First-principles data

When Lu substituting for La in La2NiCuGe2 (P-6m2) (1 in 8) is calculated with SOGGA (remark: doubtful: it includes the strain energy of another functional's geometry), the substitution energy E$_{sub}$ is 0.16 eV.

We ran r2SCAN meta-GGA on a selenium-on-oxygen substitution (Se$_{O}$) in 2H-cuprous aluminate (P6$_3$/mmc) (substituted fraction x = 1/16) (remark: doubtful) and found that its substitution energy E$_{sub}$ is 6.08 eV.

We ran SOGGA on an antimony-on-tellurium substitution (Sb$_{Te}$) (site 3 of 4) in Mg$_3$Cd$_3$S$_2$Te$_4$ (P1) (substituted fraction x = 1/12) (remark: doubtful: it includes the strain energy of another functional's geometry) and found that its substitution energy E$_{sub}$ is 1.78 eV.

When a gold-on-tantalum substitution (Au$_{Ta}$) (site 1 of 3) in pentatantalum trisilicide (Ta$_5$Si$_3$) (Fmmm) (substituted fraction x = 1/20) is calculated with DFT-LDA (remark: doubtful: it includes the strain energy of another functional's geometry), the substitution energy E$_{sub}$ is 2.15 eV.

We ran r2SCAN meta-GGA on a tin-on-aluminum substitution (Sn$_{Al}$) in Y$_2$CoAl (P4/mmm) (substituted fraction x = 1/8) and found that its substitution energy E$_{sub}$ is -0.72 eV.

We ran r2SCAN+SOC on Ga substituting for Sn in La9ScSn2 (P4/mmm) (1 in 4) and found that its substitution energy E$_{sub}$ is 0.95 eV.

When a tantalum-on-osmium substitution (Ta$_{Os}$) in Li$_2$OsCl$_6$ (R-3) (substituted fraction x = 1/4) is calculated with PET-OMat-S (machine-learned potential) (remark: doubtful: it includes the strain energy of another functional's geometry), the substitution energy E$_{sub}$ is -4.76 eV.

When a gallium-on-zinc substitution (Ga$_{Zn}$) in HgZnSe$_2$ (I-42d) (substituted fraction x = 1/8) is calculated with GGA-PBEsol, the substitution energy E$_{sub}$ is 0.63 eV.